DFT results

When interstitial hydrogen neighboring hafnium at the aluminum position in alpha-Al2O3 (total magnetic moment 0 μB for q = +2 and 1 μB for q = +1, metastable configuration at q = +1) is calculated with r2SCAN (remark: one charge is never the lowest (negative U); the pair isn't bound at some charges; such values missed their lab check), the relaxation energy (charge +2, from the geometry of charge +1) is 1.12 eV, the Huang Rhys factor (charge +2, from the geometry of charge +1) is 15, the effective phonon energy (charge +2, along the +2/+1 configuration coordinate) is 62 meV, the effective phonon energy (charge +1, along the +2/+1 configuration coordinate) is 61 meV and the emission width at 0 K (hole capture at charge +1) is 0.69 eV.

We ran HSE06 on interstitial oxygen neighboring substitutional sulfur in Si-I (total magnetic moment 1 μB for q = +1 and 0 μB for q = 0, metastable configuration at q = 0) (remark: such values missed their lab check) and found that its relaxation energy (charge +1, from the geometry of charge 0) is 0.04 eV, its Huang Rhys factor (charge +1, from the geometry of charge 0) is 1.5, its effective phonon energy (charge +1, along the +1/0 configuration coordinate) is 25 meV, its relaxation energy (charge 0, from the geometry of charge +1) is 0.03 eV, its Huang Rhys factor (charge 0, from the geometry of charge +1) is 1.4 and its effective phonon energy (charge 0, along the +1/0 configuration coordinate) is 21 meV.

When N on O's site next to interstitial F in α-quartz SiO2 (P3221) (net spin 1 μB at charge -1 and 0 μB at charge -2) is calculated with HISS (remark: it has rearranged away from the named sites; the pair isn't bound at some charges; such values missed their lab check), the relaxation energy (charge -1, from the geometry of charge -2) is 1.66 eV and the relaxation energy (charge -2, from the geometry of charge -1) is 2.52 eV.

When antimony at the hafnium position in ordered Hf0.5Zr0.5O2 (Pc) (M_tot = 1 μ_B at q = -4, M_tot = 0 μ_B at q = -5) is calculated with r2SCAN (remark: one charge is never the lowest (negative U); the same atoms are lower as another defect; an unsure charge correction; such values missed their lab check), the relaxation energy (charge -4, from the geometry of charge -5) is 1.19 eV, the Huang Rhys factor (charge -4, from the geometry of charge -5) is 47, the effective phonon energy (charge -4, along the -4/-5 configuration coordinate) is 21 meV, the relaxation energy (charge -5, from the geometry of charge -4) is 0.96 eV, the Huang Rhys factor (charge -5, from the geometry of charge -4) is 34 and the effective phonon energy (charge -5, along the -4/-5 configuration coordinate) is 22 meV.

When Ge on Si's site next to interstitial H in 4H-SiC (P63mc) (on the quasi-cubic site of Si, net spin 0 μB at charge +1 and 1 μB at charge 0, in a metastable form at charge +1) is calculated with r2SCAN (remark: a lower electronic state was found; one charge is never the lowest (negative U); such values missed their lab check), the relaxation energy (charge +1, from the geometry of charge 0) is 2.36 eV.

When interstitial hydrogen neighboring substitutional arsenic in diamond (C) (total magnetic moment 1 μB for q = +1 and 0 μB for q = 0, metastable configuration at q = +1) is calculated with HSE06 (remark: the pair isn't bound at some charges; such values missed their lab check), the relaxation energy (charge +1, from the geometry of charge 0) is 0.41 eV, the Huang Rhys factor (charge +1, from the geometry of charge 0) is 7.3, the effective phonon energy (charge +1, along the +1/0 configuration coordinate) is 57 meV, the relaxation energy (charge 0, from the geometry of charge +1) is 0.50 eV, the Huang Rhys factor (charge 0, from the geometry of charge +1) is 6.7 and the effective phonon energy (charge 0, along the +1/0 configuration coordinate) is 75 meV.

When strontium at the zirconium position in monoclinic O2Zr (P2_1/c) (total magnetic moment 0 μB for q = 0 and 1 μB for q = -1, metastable configuration at q = -1) is calculated with HISS (remark: one charge is never the lowest (negative U); from an extrapolated curve; such values missed their lab check), the relaxation energy (charge 0, from the geometry of charge -1) is 3.72 eV.

We ran r2SCAN on C on O's site next to a vacancy of O in beta-Ga2O3 (C2/m) (on the O site with 3 Ga neighbours at a mean 1.91 Å and the O site with 4 Ga neighbours at a mean 2.01 Å, net spin 0 μB at charge 0 and 1 μB at charge -1) (remark: one charge is never the lowest (negative U); such values missed their lab check) and found that its relaxation energy (charge 0, from the geometry of charge -1) is 1.53 eV.

When W on In's site next to Zn on Ga's site in InGaZnO4 (P2/m) (with its cations ordered, on the In site with 6 O neighbours at a mean 2.19 Å, net spin 1 μB at charge +1 and 2 μB at charge 0, in a metastable form at charge +1) is calculated with r2SCAN (remark: one charge would lose its carrier to a band; from an extrapolated curve; such values missed their lab check), the relaxation energy (charge 0, from the geometry of charge +1) is 0.73 eV and the Huang Rhys factor (charge 0, from the geometry of charge +1) is 16.

We ran HSE06 on tin at the aluminum position in rhombohedral perovskite AlLaO3 (M_tot = 1 μ_B at q = 0, M_tot = 0 μ_B at q = -1) (remark: one charge is never the lowest (negative U); such values missed their lab check) and found that its relaxation energy (charge 0, from the geometry of charge -1) is 1.47 eV, its Huang Rhys factor (charge 0, from the geometry of charge -1) is 46, its effective phonon energy (charge 0, along the 0/-1 configuration coordinate) is 28 meV, its effective phonon energy (charge -1, along the 0/-1 configuration coordinate) is 32 meV and its emission width at 0 K (hole capture at charge -1) is 0.57 eV.

We ran HSE06 on substitutional barium in diamond-cubic Ge (remark: an unsure finite-size correction; not converged with the cell's size; a charge may not be stable; unreliable, as a larger cell changes the relaxation energy greatly; this method missed its lab check on levels) and found that its relaxation energy (electron capture at charge 0) is 0.20 eV.

When Al on Ga's site next to Li on Ga's site in wurtzite GaN (P63mc) (net spin 1 μB at charge -1 and 0 μB at charge -2) is calculated with HSE06 (remark: such values missed their lab check), the relaxation energy (charge -1, from the geometry of charge -2) is 0.59 eV, the Huang Rhys factor (charge -1, from the geometry of charge -2) is 14, the effective phonon energy (charge -1, along the -1/-2 configuration coordinate) is 36 meV, the relaxation energy (charge -2, from the geometry of charge -1) is 0.80 eV, the Huang Rhys factor (charge -2, from the geometry of charge -1) is 16 and the effective phonon energy (charge -2, along the -1/-2 configuration coordinate) is 45 meV.

When the boron vacancy in h-BN (total magnetic moment 1 μB for q = -2 and 0 μB for q = -3, metastable configuration at q = -3) is calculated with r2SCAN (remark: an unsure charge correction; such values missed their lab check), the relaxation energy (charge -2, from the geometry of charge -3) is 0.67 eV, the Huang Rhys factor (charge -2, from the geometry of charge -3) is 19, the effective phonon energy (charge -2, along the -2/-3 configuration coordinate) is 29 meV, the relaxation energy (charge -3, from the geometry of charge -2) is 0.54 eV, the Huang Rhys factor (charge -3, from the geometry of charge -2) is 16 and the effective phonon energy (charge -3, along the -2/-3 configuration coordinate) is 28 meV.

We ran r2SCAN on lutetium at the hafnium position neighboring lutetium at the hafnium position in monoclinic HfO2 (P2_1/c) (M_tot = 1 μ_B at q = +1, M_tot = 0 μ_B at q = 0) (remark: one charge would lose its carrier to a band; from an extrapolated curve; such values missed their lab check) and found that its relaxation energy (charge +1, from the geometry of charge 0) is 0.64 eV and its Huang Rhys factor (charge +1, from the geometry of charge 0) is 25.

When iron at the germanium position in rutile GeO2 (P4_2/mnm) (M_tot = 3 μ_B at q = +1, M_tot = 2 μ_B at q = 0) is calculated with HSE06 (remark: such values missed their lab check), the relaxation energy (charge +1, from the geometry of charge 0) is 0.63 eV, the Huang Rhys factor (charge +1, from the geometry of charge 0) is 9.6, the effective phonon energy (charge +1, along the +1/0 configuration coordinate) is 50 meV, the relaxation energy (charge 0, from the geometry of charge +1) is 0.66 eV, the Huang Rhys factor (charge 0, from the geometry of charge +1) is 9.8 and the effective phonon energy (charge 0, along the +1/0 configuration coordinate) is 53 meV.

We ran r2SCAN with HSE06 band edges on niobium at the silicon position in zinc-blende Ge0.5Si0.5 (F-43m) (remark: unreliable, as a larger cell changes the relaxation energy greatly) and found that its relaxation energy (electron capture at charge 0) is 0.25 eV and its mean phonon energy (electron capture at charge 0) is 25 meV.

We ran HSE06 on mercury at the tin position in cassiterite (O2Sn) (M_tot = 2 μ_B at q = 0, M_tot = 1 μ_B at q = -1) (remark: such values missed their lab check) and found that its relaxation energy (charge 0, from the geometry of charge -1) is 0.75 eV, its Huang Rhys factor (charge 0, from the geometry of charge -1) is 15, its effective phonon energy (charge 0, along the 0/-1 configuration coordinate) is 41 meV, its relaxation energy (charge -1, from the geometry of charge 0) is 0.79 eV, its Huang Rhys factor (charge -1, from the geometry of charge 0) is 16 and its effective phonon energy (charge -1, along the 0/-1 configuration coordinate) is 42 meV.

When the nitrogen vacancy neighboring carbon at the silicon position in β-N4Si3 (P6_3/m) (N site surrounded by 3 Si atoms averaging 1.74 Å away, m_tot(q = -2) = 1 μB, m_tot(q = -3) = 0 μB, q = -3 not in its ground-state configuration) is calculated with DD-r2SCAN (remark: the same atoms are lower as another defect; such values missed their lab check), the relaxation energy (charge -2, from the geometry of charge -3) is 0.86 eV, the Huang Rhys factor (charge -2, from the geometry of charge -3) is 14, the effective phonon energy (charge -2, along the -2/-3 configuration coordinate) is 54 meV, the relaxation energy (charge -3, from the geometry of charge -2) is 0.70 eV, the Huang Rhys factor (charge -3, from the geometry of charge -2) is 12 and the effective phonon energy (charge -3, along the -2/-3 configuration coordinate) is 49 meV.

We ran HSE06 on interstitial hydrogen neighboring boron at the aluminum position in wurtzite AlN (M_tot = 0 μ_B at q = +1, M_tot = 1 μ_B at q = 0) (remark: one charge is never the lowest (negative U); such values missed their lab check) and found that its relaxation energy (charge +1, from the geometry of charge 0) is 1.24 eV, its Huang Rhys factor (charge +1, from the geometry of charge 0) is 15, its effective phonon energy (charge +1, along the +1/0 configuration coordinate) is 80 meV, its relaxation energy (charge 0, from the geometry of charge +1) is 0.81 eV, its Huang Rhys factor (charge 0, from the geometry of charge +1) is 11 and its effective phonon energy (charge 0, along the +1/0 configuration coordinate) is 70 meV.